When rutile WO2 in P42/mnm (+2.4% biaxial strain in the (001) plane, other dimensions held) is calculated with PBE, the energy relative to the unstrained structure is 28.05 meV atom⁻¹ and the average in-plane stress (σ_xx + σ_yy)/2 (tensile > 0) is 15.91 GPa.
When TaNbSe5 in Pmm2 is calculated with PBE (remark: doubtful: it relaxed to a cell whose proportions differ from the given one's by over 8%), the m_e* is 0.67 m_0.